Simulation summary

DFT-r2SCAN gives Sc₈MgZr₂ (space group C2/m) an elastic tensor component C46 of -0.8 GPa. DFT-r2SCAN gives RhSbS₃ (space group Pnma) an elastic tensor component C44 of 29.2 GPa, an elastic tensor component C55 of 35.8 GPa and an elastic tensor component C66 of 52.8 GPa.